DFT results

GGA-PBEsol run on tetragonal platinum dialuminide(100) (I4/mcm, no. 140), 9.1 Å film finished: vacuum work function = 4.36 eV
GGA-PBE run on TaTe2 (P63/mmc), sheet, 3 layers finished: vacuum work function = 5.00 eV
PBE+D4 run on rock-salt sodium chloride(110), 15.8 Å film finished: calculated smallest direct gap = 4.341 eV [expt.: bulk NaCl (Fm-3m): band gap 8.75 eV]
r²SCAN run on trigonal HgSSeZn(11-20) (P3m1, no. 156), 8.1 Å film finished: average distance from each atom to its closest neighbor = 2.373 angstrom, film thickness t from the outermost nuclear positions = 6.632 angstrom, shortest interatomic contact = 2.251 angstrom
GGA-PBE run on beta-Si3N4 (P63/m), (0001) surface, 5.9 Å film finished: conduction band minimum below the vacuum level = 3.91 eV [expt.: Si3N4 (amorphous): electron affinity 2 eV]
Stillinger-Weber (force field) run on Zn3S2Te (R3) finished: G_VRH = 35.44 GPa, polycrystalline Young's modulus (Hill) = 94.25 GPa, elastic stiffness constant C11 = 156.5 GPa, elastic stiffness constant C12 = 80.85 GPa, elastic stiffness constant C13 = 58.13 GPa, elastic stiffness constant C33 = 131.1 GPa
LDA run on orthorhombic carbon (Fmmm, no. 69), neutral C_i, 24-atom cell, from the pure elements (remark: doubtful: it includes the strain energy of another functional's geometry) finished: ΔE_f = 7.10 eV
optB88-vdW run on trigonal CGe3(11-20) (P3m1, no. 156), 9.1 Å film finished: vacuum work function = 4.56 eV